Calculated properties

When interstitial Ti in diamond cubic Si [Fd-3m] (charge +2, spin 1, about C3v symmetry, nucleus: Si with 4 Si at 2.36 to 2.47 Å and 1 Ti at 2.74 Å, 2.74 Å from the atom with the most spin, mean of 3 alike) is calculated with PBEsol on HSE06 geometries, the net unpaired spin inside the atomic Voronoi polyhedron is 0.067 electrons.
When O on C's site in 3C-SiC [F-43m] (3C polytype, charge +1, spin 1/2, about Td symmetry, nucleus: Si with 4 C at 1.88 to 1.92 Å, 2.99 Å from the atom with the most spin, mean of 12 alike) is calculated with HSE06 hybrid DFT (remark: the cell is far too small for this state), the net unpaired spin inside the atomic Voronoi polyhedron is 0.009 electrons, the p-orbital spin population in the atom's PAW sphere is 0.001 electrons and the integrated d spin density inside the atomic PAW sphere is 0.002 electrons.
When an Y_Si center in β-silicon nitride (charge -2, spin 1/2, about Cs symmetry, nucleus: Y with 5 N at 2.11 to 2.75 Å, part of the defect and with the most spin) is calculated with DD-PBE0 on HSE06 geometries (remark: this charge is never the stable one), the net unpaired spin inside the atomic Voronoi polyhedron is 0.237 electrons.
We ran DD-PBE0 on HSE06 geometries on interstitial H next to interstitial N in monoclinic HfO2 [P21/c] (charge +1, spin 1/2, about C1 symmetry, nucleus: Hf with 7 O at 2.07 to 2.29 Å and 1 N at 2.69 Å, 2.69 Å from the atom with the most spin) (remark: this charge is never the stable one) and found that its net unpaired spin inside the atomic Voronoi polyhedron is -0.002 electrons.
When Al on Si's site next to interstitial Cu in alpha-quartz SiO2 [P3221] (charge +1, spin 1/2, about C1 symmetry, nucleus: Cu with 3 O at 1.86 to 1.99 Å, part of the defect and with the most spin) is calculated with DD-PBE0 on HSE06 geometries, the net unpaired spin inside the atomic Voronoi polyhedron is 0.840 electrons.